First-principles data

formula	symmetry	method	result
TlCu₂BrCl₂	#11	r2SCAN+rVV10 shifted to the HSE06 gap	refractive index extrapolated to infinite wavelength 2.09; high-frequency dielectric constant 4.38; refractive index at 589 nm 2.16; Δn(λ → ∞) 0.044; optical birefringence at 589 nm 0.052; Abbe number 20
FePdBr5	C2/c	r2SCAN+U+rVV10 shifted to the HSE06 gap	refractive index extrapolated to infinite wavelength 2.35; high-frequency dielectric constant 5.55; refractive index at 589 nm 2.99; Δn(λ → ∞) 0.390; optical birefringence at 589 nm 0.991; lowest photon energy with direct absorption coefficient α_dir ≥ 1 μm⁻¹ 1.78 eV
Rb₂VI₄Br₂	#12	r2SCAN+U+rVV10 shifted to the HSE06 gap	refractive index extrapolated to infinite wavelength 2.47; high-frequency dielectric constant 6.09; refractive index at 589 nm 1.73; Δn(λ → ∞) 0.445; optical birefringence at 589 nm 0.771; lowest photon energy with direct absorption coefficient α_dir ≥ 1 μm⁻¹ 1.09 eV
Zr2ON2	P1	r2SCAN shifted to the HSE06 gap	refractive index extrapolated to infinite wavelength 2.57; high-frequency dielectric constant 6.59; refractive index at 589 nm 2.70; Δn(λ → ∞) 0.039; optical birefringence at 589 nm 0.048; Abbe number 16
Sr₃B₂S₆	#15	r2SCAN shifted to the HSE06 gap	refractive index extrapolated to infinite wavelength 2.09; high-frequency dielectric constant 4.35; refractive index at 589 nm 2.16; Δn(λ → ∞) 0.178; optical birefringence at 589 nm 0.204; Abbe number 21
OsO4	C2/c	r2SCAN+rVV10 shifted to the HSE06 gap	refractive index extrapolated to infinite wavelength 2.12; high-frequency dielectric constant 4.48; refractive index at 589 nm 2.20; Δn(λ → ∞) 0.009; optical birefringence at 589 nm 0.011; Abbe number 20
FrOH·H₂O	#38	r2SCAN shifted to the HSE06 gap	refractive index extrapolated to infinite wavelength 1.63; high-frequency dielectric constant 2.65; refractive index at 589 nm 1.64; Δn(λ → ∞) 0.035; optical birefringence at 589 nm 0.035; Abbe number 60
Au₂Se	#224	r2SCAN+rVV10 shifted to the HSE06 gap	refractive index extrapolated to infinite wavelength 2.55; high-frequency dielectric constant 6.49; refractive index at 589 nm 2.72; Abbe number 12; lowest photon energy with direct absorption coefficient α_dir ≥ 1 μm⁻¹ 3.50 eV; calculated energy difference ΔE (absorption onset minus band gap) 0.60 eV
NaLiSn₂Br₆	#146	r2SCAN+rVV10 shifted to the HSE06 gap	refractive index extrapolated to infinite wavelength 2.10; high-frequency dielectric constant 4.41; refractive index at 589 nm 2.22; Δn(λ → ∞) 0.019; optical birefringence at 589 nm 0.027; Abbe number 12
ordered TlI₀.₂₅Cl₀.₇₅	#65	r2SCAN+rVV10 shifted to the HSE06 gap	refractive index extrapolated to infinite wavelength 2.18; high-frequency dielectric constant 4.76; refractive index at 589 nm 2.31; Δn(λ → ∞) 0.006; optical birefringence at 589 nm 0.010; lowest photon energy with direct absorption coefficient α_dir ≥ 1 μm⁻¹ 2.93 eV
LiRu₃O₈	#14	r2SCAN shifted to the HSE06 gap	refractive index extrapolated to infinite wavelength 3.61; high-frequency dielectric constant 13.0; refractive index at 589 nm 4.95; Δn(λ → ∞) 0.551; optical birefringence at 589 nm 0.674; lowest photon energy with direct absorption coefficient α_dir ≥ 1 μm⁻¹ 1.56 eV
MgV₅O₁₂	#1	r2SCAN+U shifted to the HSE06 gap	refractive index extrapolated to infinite wavelength 2.26; high-frequency dielectric constant 5.11; refractive index at 589 nm 2.48; Δn(λ → ∞) 0.156; optical birefringence at 589 nm 0.405; lowest photon energy with direct absorption coefficient α_dir ≥ 1 μm⁻¹ 1.77 eV